Simulation summary

According to GGA-PBEsol, an adsorbed Ir monomer on Au(111) stretched biaxially by 1.5% (remark: the same calculation in r2SCAN+rVV10 missed its lab check on metal adatoms; functionals disagree on its spin) has an energy of adsorption from the free atom (negative for stable adsorption) of -4.486 eV.

At the transition-state theory with Eckart tunneling on ωB97M-V//ωB97X-D3(BJ) level, the protolytic elimination of HCl from WOCl2I2 + HI to form WOClI3 in the gas phase (remark: this method missed its lab check on rates) shows a log10(k_∞/k_coll) at 100 °C of -11.9, a log10(k_∞/k_coll) at 200 °C of -10.2, a log10(k_∞/k_coll) at 300 °C of -9.2 and a log10(k_∞/k_coll) at 400 °C of -8.4.

According to harmonic transition-state theory on r2SCAN+rVV10//rev-vdW-DF2, the reaction MoCp2Cl2* + Si* → MoCp2Cl* + SiCl* on Mo(110) (remark: the same calculation in rev-vdW-DF2 missed its lab check on barriers; an adsorbate's ring lies on the surface, and has nearly left its metal; the barrier may be too low, as DFT didn't follow the whole path; the barrier may be far too high, as the path may not begin at the reactant's lowest pose) has a log10 of the reverse rate constant in s⁻¹ at 300 °C, per site at unit coverages of -21.9.

At the r2SCAN+rVV10 level, the etch step Cl2(g) → 2 Cl (each on 1 Si) (Cl2 breaking its Cl-Cl bond) on bare 4H-SiC(11-20) (1.07 nm^2 surface supercell) (remark: the saddle may be that of another motion) shows an atomic charge of the reacting Si atom at the transition state from Bader analysis of 2.90 e.